First-principles data

When CaAgTeF (P4/nmm) (+1% uniaxial strain along [001]) is calculated with r2SCAN, the volume per atom is 20.9 A^3/atom.